With r²SCAN, we obtain for the (001) Lu7 O32 Ru1 Y8 surface (Cm) (remark: may be polar) a γ$_{surf}$ of 0.98 J/m^2.
With r²SCAN, we obtain for the (0001) Cu1 Dy1 In1 surface (P-62m) a γ$_{surf}$ of 1.37 J/m^2.
With r2SCAN+rVV10, we obtain for the (001) Ag1 Cu1 Ge1 Hg1 S4 surface (I-4) (remark: may be polar) a γ$_{surf}$ of 1.08 J/m^2.
Calculations on the (100) In3 Mg1 surface (Pm-3m) with r2SCAN+rVV10 yield a γ$_{surf}$ of 0.65 J/m^2.
Calculations on the (11-22) surface of ScAgIn (P-62m) with r²SCAN yield a γ$_{surf}$ of 1.25 J/m^2.
With r2SCAN+rVV10, we obtain for the (110) surface of MgCd2Te3 (I-4m2) a γ$_{surf}$ of 0.49 J/m^2.
Calculations on the (001) C1 Ga2 Ru2 Sr1 surface (P4/mmm) with r²SCAN yield a γ$_{surf}$ of 1.17 J/m^2.
Calculations on the (010) Ni5 Zn1 surface (Cmmm) with r²SCAN yield a γ$_{surf}$ of 2.16 J/m^2.
With r2SCAN+rVV10, we obtain for the (100) surface of KBi2CuS4 (Cmc21) a γ$_{surf}$ of 0.52 J/m^2.
Calculations on the (012) Cs1 Ge1 S5 Ta1 surface (P-1) with r2SCAN+rVV10 yield a γ$_{surf}$ of 0.29 J/m^2.
With r²SCAN, we obtain for the (321) Cu3 Ho3 Sb4 surface (I-43d) (remark: may be polar) a γ$_{surf}$ of 1.15 J/m^2.
With r²SCAN, we obtain for the (13-41) surface of Ba4RuO6 (R-3c) (remark: may be polar) a γ$_{surf}$ of 0.83 J/m^2.
Calculations on the (110) Ba4 I3 In1 surface (P2/c) with r2SCAN+rVV10 yield a γ$_{surf}$ of 0.38 J/m^2.
Calculations on the (100) As4 Ni8 Pd3 surface (Fm-3m) (treated as non-magnetic) with r²SCAN yield a γ$_{surf}$ of 1.59 J/m^2.
With r²SCAN, we obtain for the (110) Ag1 Al1 Pd2 surface (P4/mmm) a γ$_{surf}$ of 1.40 J/m^2.
Calculations on the (10-14) Hf3 N4 Sc2 surface (P-3m1) with r²SCAN yield a γ$_{surf}$ of 1.84 J/m^2.